[DFT (r2SCAN)] the Σ3 (33-1)/(1 1 13)[1-10] asymmetric tilt grain boundary in fcc Rh: minimum Rh-Rh internuclear distance = 2.54 angstrom